C$_4$Hf$_5$O [R$\bar{3}$m] by LDA => density of states within about 0.2 eV of the Fermi energy 0.283 states/eV per atom
AuIn$_4$Pd$_2$ [C2/m] by vdW-DF3-opt1 => density of states within about 0.2 eV of the Fermi energy 0.402 states/eV per atom